Simulation summary

| crystal | system | method | remark | reverse activation barrier from the separately adsorbed products [eV] |
|---|---|---|---|---|
| SiH$_4$(ad) → SiH$_3$(ad) + H(ad) on Ni/Si-terminated NiSi(111) precovered with 6.9 × 10¹⁴ Cl atoms/cm² | surface cell area 1.16 nm² | r2SCAN+rVV10//rev-vdW-DF2 | the same calculation in rev-vdW-DF2 missed its lab check on clean surfaces' barriers; the layer rearranges into a higher form than its reference, and a lower one may exist | 0.70 |
| dissociation of adsorbed SiHCl$_3$ into SiHCl$_2$* and Cl* on Si-terminated NiSi$_2$(111) bearing 5.2 CH$_2$CHCH$_2$ per nm² | surface cell area 1.15 nm² | RPBE//rev-vdW-DF2 | the surface itself rearranges; the layer has a lower arrangement that the search missed; the search may have missed a lower arrangement of the layer; the barrier may be too low, as DFT didn't follow the whole path | 1.45 |
| Si$_3$H$_8$* → SiH$_3$SiH$_2$* + SiH$_3$* on tetragonal MoSi$_2$(112) (Si-terminated) with 1.8 C$_6$H$_6$/nm² preadsorbed | surface cell area 1.65 nm² | optB88-vdW//rev-vdW-DF2 | the same calculation in rev-vdW-DF2 missed its lab check on clean surfaces' barriers; an adsorbed state may be short-lived; only an estimate, as no saddle converged | 1.79 |
| dissociation of adsorbed SiH$_2$Cl$_2$ into SiHCl$_2$* and H* on Si-terminated WSi$_2$(112) (tetragonal phase) bearing 4.8 CH$_3$ per nm² | surface cell area 1.24 nm² | rev-vdW-DF2 | this method missed its lab check on clean surfaces' barriers; the surface itself rearranges; the layer rearranges into a higher form than its reference, and a lower one may exist; the saddle is mainly another motion than the bond's breaking | 1.28 |